Q: What does PBE0-D3(BJ)//ωB97X-D3(BJ) give for the gas-phase dissociation IrOF3 → IrF3 + O (remark: not checked against measurements)?
A: The dissociation energy at 0 K is 3.86 eV.